First-principles data

| compound | symmetry | case | functional | remark | result |
|---|---|---|---|---|---|
| Cd4HgS2Se3 | Cm | - | PET-MAD-S 1.6 (machine-learned potential) | - | volume 27.6 Å³/atom |
| CoSSe | P213, No. 198 | - | DFT-PBEsol | - | density of states within about 0.4 eV of the Fermi level 0.725 states/eV per atom |
| Hg2S3Se2Zn3 | R3m, No. 160 | I_Se center (site 1 of 2), 1 of 8 replaced | DFT-r2SCAN | - | lattice constant a 4.002 Å; lattice constant c 51.17 Å; mean distance from the doped site to its 4 nearest neighbours 2.935 Å; change in volume per atom 2.073 % |
| barium indium germanide Ba3In2Ge2 | Immm, No. 71 | (100) surface, 11.2 Å thick film | BEEF-vdW | doubtful: it includes the strain energy of another functional's geometry | surface energy 0.65 J/m2 |
| calcium lanthanum telluride CaLa6Te8 | I4/mmm, No. 139 | neutral V_La center, 30-atom host supercell | DFT (LDA) | doubtful | density of states within about 0.4 eV of the Fermi level 0.281 states/eV per atom |
| AuC3Co3Pd2Y6 | C2/m, No. 12 | - | OFR2 | - | density of states within about 0.4 eV of the Fermi level 0.486 states/eV per atom |
| AgInS2 | Pna21 | (100) surface, 10.5 Å film | vdW-DF2 | doubtful: it includes the strain energy of another functional's geometry | surface energy 0.44 J/m2 |
| Cd3Pb3S5Se | P1, No. 1 | neutral Se_i center, 24-site supercell, all Δμ = 0 relative to the elemental phases | DFT-r2SCAN | - | defect formation energy 1.61 eV |
| indium selenide InSe | - | (001)-cut slab, thickness ~9 Å, Al replacing the outermost In atoms | rMS-RPBEl | doubtful | work function 4.32 eV |
| Ca-Zn-Sn compound CaZnSn | P63mc, No. 186 | - | r²SCAN+SOC | - | density of states within about 0.4 eV of the Fermi level 0.099 states/eV per atom |
| ytterbium copper antimonide YbCuSb | Cmc21, No. 36 | Sn_Sb center, 1 of 8 replaced | DFT-r2SCAN | - | density of states within about 0.4 eV of the Fermi level 0.143 states/eV per atom |
| HfTiS4 | P21/m | neutral S vacancy (next to 3 Ti), 36-atom cell | r²SCAN+D3(BJ) | - | mean outward shift of the defect site's first shell of neighbours 0.360 Å; largest shift of a host atom 0.368 Å |